Simulation summary

Formula & Symmetry & Case & Method & Average volume per atom [Å3/atom] \\
\hline
IrPtNiAl3 & P4mm & - & PBE & 13.5 \\
In2AlGaP3As & Pmm2 & at 2 GPa & SevenNet-0+D3(BJ) (machine-learned potential) & 22.7 \\